amorphous InGaZnO<sub>4</sub> generated with a cooling rate of 3 K/ps, O atom (bonded to 2 In and 2 Zn at 2.00 to 2.21 Å), defect-free quenched configuration #3 | HSE06 on r2SCAN geometries (remark: such values missed their lab check; a learned potential made the glass) | ¹⁷O C_Q: 3.18 MHz